Relaxed structures from a DFT study of Re on W's site in WSe2 (P63/mmc)

They can include metastable forms and reference structures, such as a clean host or a free molecule. Learned potentials proposed many of the starting structures, and made any amorphous part.

A periodic cell (ReSe80W39, charge -1), relaxed in HSE06:
120
Lattice="6.564 -11.3692 0 3.282 0 12.96 -11.487 -8.5269 0" pbc="T T T"
Se -3.285 -18.951 1.578
Se -4.924 -16.106 1.581
Se -1.642 -16.108 1.581
Se -6.562 -13.265 1.582
Se -3.283 -13.265 1.582
Se -0.001 -13.265 1.583
Se 3.276 -13.265 1.582
Se -8.209 -10.421 1.579
Se -4.923 -10.423 1.584
Se -1.643 -10.422 1.584
Se 1.638 -10.421 1.583
Se 4.919 -10.418 1.582
Se -6.565 -7.581 1.58
Se -3.283 -7.58 1.583
Se -0.001 -7.578 1.582
Se 3.282 -7.577 1.583
Se -4.923 -4.739 1.583
Se -1.641 -4.735 1.579
Se 1.64 -4.735 1.58
Se -0.002 -1.894 1.578
W -4.925 -18.001 3.238
W -1.642 -18.004 3.237
W -6.564 -15.158 3.241
W -3.282 -15.16 3.239
W -0.001 -15.16 3.24
W -8.206 -12.315 3.238
W -4.922 -12.318 3.241
W -1.641 -12.318 3.241
W 1.639 -12.316 3.241
W 4.92 -12.316 3.236
W -9.849 -9.474 3.239
W -6.567 -9.475 3.238
W -3.283 -9.474 3.242
W -0.002 -9.473 3.241
W 3.279 -9.472 3.241
W -4.925 -6.634 3.241
W -1.642 -6.63 3.239
W 1.641 -6.629 3.24
W -3.282 -3.791 3.241
W -0.001 -3.788 3.238
Se -3.284 -18.947 4.895
Se -4.922 -16.107 4.897
Se -1.641 -16.11 4.896
Se -6.566 -13.262 4.899
Se -3.281 -13.267 4.899
Se -0.001 -13.266 4.898
Se 3.282 -13.263 4.897
Se -8.208 -10.421 4.898
Se -4.926 -10.421 4.899
Se -1.642 -10.422 4.898
Se 1.639 -10.421 4.899
Se 4.921 -10.422 4.896
Se -6.567 -7.583 4.899
Se -3.282 -7.578 4.898
Se 0 -7.576 4.898
Se 3.281 -7.577 4.898
Se -4.924 -4.739 4.898
Se -1.64 -4.736 4.897
Se 1.641 -4.733 4.899
Se -0.005 -1.894 4.895
Se -3.255 -9.47 8.034
Se 4.926 -6.637 8.03
Se 1.548 -0.896 7.964
Se -1.642 -18.036 8.068
Se -3.262 -15.183 8.058
Se 0.007 -15.18 8.069
Se 3.283 -15.167 8.06
Se -4.856 -12.353 8.053
Se -1.611 -12.319 8.064
Se 1.643 -12.314 8.061
Se 4.9 -12.307 8.068
Se -6.599 -9.577 8.147
Se 0.011 -9.461 8.065
Se 3.275 -9.455 8.063
Se 6.551 -9.458 8.07
Se -4.93 -6.666 8.063
Se -1.632 -6.624 8.073
Se 1.659 -6.594 8.06
Se 0.015 -3.767 8.068
Se 3.349 -3.702 8.145
W -1.638 -16.135 9.72
W 1.65 -16.132 9.72
W -3.24 -13.29 9.72
W 0.018 -13.274 9.72
W 3.27 -13.271 9.72
W -4.802 -10.491 9.72
W 8.17 -10.464 9.72
W -1.633 -10.407 9.72
W 1.645 -10.416 9.72
W 4.906 -10.407 9.72
W -6.564 -7.613 9.72
W -3.278 -7.597 9.72
W 0.024 -7.563 9.72
W 3.292 -7.554 9.719
W 6.552 -7.563 9.72
W 5.041 -4.795 9.72
W -1.635 -4.719 9.72
W 1.662 -4.71 9.719
W 0.01 -1.842 9.72
Re 3.018 -1.741 9.719
Se -6.598 -9.577 11.292
Se 3.349 -3.702 11.294
Se -1.642 -18.036 11.372
Se -3.262 -15.183 11.381
Se 0.008 -15.18 11.37
Se 3.283 -15.167 11.379
Se -4.855 -12.353 11.386
Se -1.61 -12.319 11.376
Se 1.643 -12.314 11.379
Se 4.901 -12.306 11.372
Se -3.255 -9.47 11.406
Se 0.012 -9.461 11.375
Se 3.276 -9.455 11.376
Se 6.551 -9.458 11.369
Se -4.929 -6.665 11.377
Se -1.631 -6.623 11.366
Se 1.659 -6.594 11.379
Se 4.926 -6.637 11.409
Se 0.016 -3.767 11.371
Se 8.112 -12.265 11.475

A periodic cell (ReSe80W39, net moment 1 μB), relaxed in HSE06:
120
Lattice="6.564 -11.3692 0 3.282 0 12.96 -11.487 -8.5269 0" pbc="T T T"
Se -3.284 -18.951 1.581
Se -4.924 -16.107 1.582
Se -1.642 -16.108 1.582
Se -6.564 -13.265 1.583
Se -3.283 -13.265 1.583
Se -0.001 -13.265 1.583
Se 3.279 -13.265 1.583
Se -8.208 -10.422 1.581
Se -4.924 -10.423 1.583
Se -1.642 -10.422 1.583
Se 1.639 -10.422 1.583
Se 4.92 -10.421 1.583
Se -6.565 -7.58 1.582
Se -3.283 -7.58 1.583
Se -0.001 -7.579 1.583
Se 3.281 -7.579 1.583
Se -4.924 -4.738 1.583
Se -1.641 -4.737 1.581
Se 1.639 -4.736 1.582
Se -0.002 -1.895 1.582
W -4.924 -18.001 3.239
W -1.642 -18.003 3.239
W -6.564 -15.159 3.241
W -3.282 -15.16 3.24
W -0.001 -15.16 3.24
W -8.206 -12.316 3.239
W -4.923 -12.317 3.241
W -1.642 -12.317 3.24
W 1.639 -12.317 3.241
W 4.921 -12.316 3.239
W -9.848 -9.475 3.24
W -6.566 -9.475 3.239
W -3.283 -9.475 3.241
W -0.001 -9.474 3.241
W 3.28 -9.474 3.24
W -4.924 -6.633 3.24
W -1.642 -6.631 3.24
W 1.64 -6.631 3.24
W -3.282 -3.79 3.24
W -0.001 -3.789 3.24
Se -3.283 -18.948 4.896
Se -4.923 -16.107 4.897
Se -1.641 -16.108 4.896
Se -6.565 -13.263 4.898
Se -3.282 -13.266 4.898
Se -0.001 -13.265 4.898
Se 3.281 -13.264 4.897
Se -8.206 -10.422 4.896
Se -4.925 -10.422 4.898
Se -1.642 -10.422 4.898
Se 1.64 -10.422 4.898
Se 4.922 -10.422 4.897
Se -6.565 -7.582 4.898
Se -3.282 -7.579 4.897
Se -0.001 -7.578 4.897
Se 3.281 -7.579 4.897
Se -4.924 -4.738 4.897
Se -1.641 -4.737 4.897
Se 1.642 -4.736 4.898
Se -0.003 -1.895 4.897
Se -3.264 -9.471 8.047
Se 4.927 -6.636 8.046
Se 1.592 -0.918 8.024
Se -1.637 -18.018 8.064
Se -3.268 -15.171 8.06
Se 0.007 -15.17 8.065
Se 3.284 -15.164 8.062
Se -4.885 -12.335 8.055
Se -1.622 -12.318 8.063
Se 1.644 -12.316 8.061
Se 4.911 -12.311 8.063
Se -6.585 -9.528 8.112
Se 0.008 -9.467 8.063
Se 3.28 -9.465 8.063
Se 6.558 -9.464 8.064
Se -4.922 -6.65 8.061
Se -1.633 -6.628 8.067
Se 1.654 -6.614 8.06
Se 0.01 -3.78 8.065
Se 3.317 -3.738 8.111
W -1.635 -16.122 9.72
W 1.648 -16.121 9.72
W -3.257 -13.277 9.72
W 0.012 -13.27 9.72
W 3.279 -13.269 9.72
W -4.853 -10.461 9.72
W -1.634 -10.415 9.72
W 1.645 -10.42 9.72
W 4.917 -10.415 9.72
W 8.189 -10.435 9.72
W -6.56 -7.595 9.72
W -3.277 -7.588 9.72
W 0.016 -7.57 9.72
W 3.29 -7.567 9.72
W 6.563 -7.572 9.72
W 4.992 -4.768 9.72
W -1.634 -4.729 9.72
W 1.653 -4.725 9.72
W 0.001 -1.87 9.72
Re 3.142 -1.811 9.72
Se -6.584 -9.528 11.328
Se 3.317 -3.738 11.329
Se -1.637 -18.018 11.375
Se -3.268 -15.171 11.379
Se 0.008 -15.17 11.375
Se 3.285 -15.164 11.378
Se -4.884 -12.335 11.384
Se -1.622 -12.318 11.377
Se 1.645 -12.316 11.378
Se 4.911 -12.311 11.376
Se 8.157 -12.287 11.416
Se -3.264 -9.471 11.393
Se 0.009 -9.467 11.376
Se 3.281 -9.465 11.377
Se 6.558 -9.464 11.375
Se -4.921 -6.65 11.378
Se -1.633 -6.628 11.372
Se 1.654 -6.614 11.379
Se 4.928 -6.636 11.393
Se 0.011 -3.78 11.375

A periodic cell (ReSe80W39, charge +1), relaxed in HSE06:
120
Lattice="6.564 -11.3692 0 3.282 0 12.96 -11.487 -8.5269 0" pbc="T T T"
Se -3.281 -18.95 1.583
Se -4.923 -16.108 1.583
Se -1.641 -16.108 1.583
Se -6.564 -13.265 1.583
Se -3.282 -13.265 1.583
Se 0 -13.265 1.583
Se 3.282 -13.265 1.583
Se -8.205 -10.422 1.583
Se -4.922 -10.423 1.583
Se -1.641 -10.423 1.583
Se 1.641 -10.423 1.583
Se 4.923 -10.423 1.583
Se -6.564 -7.58 1.583
Se -3.281 -7.581 1.583
Se 0 -7.581 1.583
Se 3.282 -7.581 1.583
Se -4.922 -4.738 1.583
Se -1.64 -4.738 1.584
Se 1.64 -4.739 1.583
Se 0 -1.896 1.585
W -4.923 -18.002 3.24
W -1.64 -18.002 3.24
W -6.564 -15.16 3.24
W -3.282 -15.16 3.24
W 0.001 -15.16 3.24
W -8.205 -12.318 3.239
W -4.923 -12.318 3.24
W -1.64 -12.318 3.24
W 1.641 -12.318 3.24
W 4.923 -12.318 3.241
W -9.845 -9.475 3.24
W -6.563 -9.475 3.239
W -3.281 -9.475 3.24
W 0 -9.476 3.24
W 3.282 -9.476 3.24
W -4.922 -6.633 3.24
W -1.64 -6.633 3.24
W 1.642 -6.633 3.24
W -3.281 -3.79 3.24
W 0.001 -3.791 3.241
Se -3.282 -18.95 4.897
Se -4.923 -16.108 4.897
Se -1.64 -16.107 4.897
Se -6.564 -13.265 4.896
Se -3.281 -13.265 4.896
Se 0.001 -13.265 4.897
Se 3.282 -13.265 4.897
Se -8.204 -10.423 4.895
Se -4.922 -10.422 4.896
Se -1.64 -10.423 4.897
Se 1.641 -10.423 4.897
Se 4.923 -10.422 4.897
Se -6.562 -7.581 4.896
Se -3.281 -7.581 4.896
Se 0.001 -7.581 4.897
Se 3.283 -7.581 4.896
Se -4.922 -4.738 4.897
Se -1.64 -4.738 4.897
Se 1.643 -4.739 4.897
Se 0.001 -1.895 4.897
Se -1.635 -18.002 8.06
Se -3.276 -15.157 8.06
Se 0.005 -15.159 8.061
Se 3.286 -15.16 8.061
Se -4.919 -12.315 8.06
Se -1.636 -12.316 8.061
Se 1.647 -12.317 8.061
Se 4.93 -12.315 8.06
Se -6.573 -9.482 8.074
Se -3.279 -9.472 8.06
Se 0.004 -9.473 8.062
Se 3.286 -9.474 8.061
Se 6.569 -9.474 8.06
Se -4.917 -6.633 8.06
Se -1.636 -6.631 8.061
Se 1.648 -6.631 8.06
Se 4.928 -6.632 8.061
Se 0.006 -3.789 8.06
Se 3.287 -3.773 8.074
Se 1.66 -0.954 8.074
W -1.636 -16.107 9.719
W 1.644 -16.108 9.719
W -3.278 -13.263 9.719
W 0.005 -13.264 9.719
W 3.29 -13.265 9.719
W -4.922 -10.418 9.719
W -1.64 -10.422 9.719
W 1.646 -10.421 9.719
W 4.929 -10.421 9.719
W 8.211 -10.425 9.719
W -6.559 -7.583 9.719
W -3.277 -7.579 9.719
W 0.006 -7.576 9.719
W 3.288 -7.578 9.719
W 6.572 -7.577 9.719
W -1.635 -4.736 9.719
W 1.651 -4.735 9.719
W 4.925 -4.734 9.719
W 0.01 -1.892 9.719
Re 3.287 -1.894 9.719
Se -1.635 -18.002 11.378
Se -3.275 -15.158 11.378
Se 0.005 -15.159 11.377
Se 3.287 -15.159 11.377
Se -4.918 -12.315 11.378
Se -1.635 -12.316 11.377
Se 1.648 -12.317 11.377
Se 4.93 -12.315 11.377
Se -6.573 -9.481 11.364
Se -3.278 -9.472 11.379
Se 0.004 -9.473 11.376
Se 3.287 -9.474 11.377
Se 6.57 -9.474 11.377
Se -4.917 -6.633 11.378
Se -1.635 -6.63 11.377
Se 1.649 -6.631 11.378
Se 4.929 -6.632 11.377
Se 0.007 -3.788 11.377
Se 3.288 -3.773 11.364
Se 1.661 -0.954 11.364

A periodic cell (ReSe80W39, net moment 1 μB), relaxed in HSE06:
120
Lattice="6.564 -11.3692 0 3.282 0 12.96 -11.487 -8.5269 0" pbc="T T T"
Se -3.283 -18.951 1.58
Se -4.923 -16.107 1.582
Se -1.641 -16.108 1.582
Se -6.563 -13.265 1.582
Se -3.282 -13.266 1.582
Se 0 -13.266 1.583
Se 3.28 -13.266 1.583
Se -8.207 -10.422 1.581
Se -4.923 -10.424 1.583
Se -1.641 -10.423 1.583
Se 1.64 -10.422 1.583
Se 4.921 -10.421 1.582
Se -6.564 -7.581 1.582
Se -3.282 -7.581 1.583
Se 0 -7.58 1.583
Se 3.282 -7.58 1.583
Se -4.923 -4.739 1.583
Se -1.64 -4.737 1.581
Se 1.64 -4.737 1.582
Se -0.001 -1.896 1.582
W -4.923 -18.002 3.238
W -1.641 -18.004 3.238
W -6.563 -15.159 3.24
W -3.281 -15.161 3.239
W 0 -15.161 3.239
W -8.205 -12.317 3.238
W -4.922 -12.318 3.24
W -1.641 -12.318 3.24
W 1.64 -12.317 3.24
W 4.922 -12.317 3.238
W -9.847 -9.475 3.239
W -6.565 -9.476 3.238
W -3.282 -9.475 3.24
W 0 -9.475 3.24
W 3.281 -9.474 3.24
W -4.923 -6.634 3.24
W -1.641 -6.632 3.239
W 1.641 -6.631 3.24
W -3.281 -3.791 3.24
W 0 -3.79 3.24
Se -3.282 -18.949 4.895
Se -4.922 -16.108 4.896
Se -1.64 -16.109 4.896
Se -6.564 -13.264 4.897
Se -3.281 -13.266 4.897
Se 0 -13.266 4.897
Se 3.282 -13.265 4.896
Se -8.205 -10.423 4.896
Se -4.924 -10.423 4.897
Se -1.641 -10.423 4.897
Se 1.641 -10.422 4.897
Se 4.923 -10.422 4.896
Se -6.564 -7.583 4.897
Se -3.281 -7.58 4.897
Se 0 -7.579 4.897
Se 3.282 -7.579 4.897
Se -4.923 -4.739 4.897
Se -1.64 -4.738 4.897
Se 1.643 -4.736 4.898
Se -0.002 -1.895 4.896
Se -3.264 -9.472 8.047
Se 4.928 -6.637 8.045
Se 1.593 -0.919 8.023
Se -1.637 -18.019 8.064
Se -3.268 -15.171 8.06
Se 0.008 -15.17 8.065
Se 3.285 -15.165 8.061
Se -4.884 -12.336 8.055
Se -1.622 -12.319 8.062
Se 1.645 -12.317 8.061
Se 4.911 -12.312 8.063
Se -6.584 -9.528 8.111
Se 0.009 -9.468 8.063
Se 3.281 -9.466 8.062
Se 6.558 -9.465 8.064
Se -4.922 -6.651 8.061
Se -1.633 -6.629 8.067
Se 1.654 -6.615 8.06
Se 0.011 -3.78 8.064
Se 3.317 -3.739 8.11
W -1.635 -16.122 9.719
W 1.648 -16.122 9.719
W -3.256 -13.278 9.72
W 0.013 -13.27 9.719
W 3.279 -13.269 9.719
W -4.853 -10.462 9.719
W -1.634 -10.416 9.719
W 1.646 -10.42 9.719
W 4.918 -10.415 9.719
W 8.189 -10.436 9.719
W -6.559 -7.595 9.719
W -3.276 -7.589 9.719
W 0.016 -7.571 9.719
W 3.29 -7.568 9.719
W 6.563 -7.573 9.719
W 4.993 -4.769 9.719
W -1.634 -4.729 9.719
W 1.654 -4.726 9.719
W 0.002 -1.871 9.719
Re 3.142 -1.811 9.719
Se -6.584 -9.528 11.328
Se 3.318 -3.739 11.328
Se -1.636 -18.019 11.375
Se -3.267 -15.171 11.379
Se 0.008 -15.17 11.374
Se 3.286 -15.165 11.377
Se -4.884 -12.336 11.384
Se -1.621 -12.319 11.376
Se 1.645 -12.317 11.378
Se 4.912 -12.311 11.376
Se 8.157 -12.288 11.415
Se -3.263 -9.472 11.392
Se 0.009 -9.468 11.376
Se 3.281 -9.466 11.376
Se 6.559 -9.465 11.375
Se -4.921 -6.65 11.378
Se -1.632 -6.629 11.372
Se 1.655 -6.614 11.379
Se 4.928 -6.637 11.393
Se 0.011 -3.78 11.374
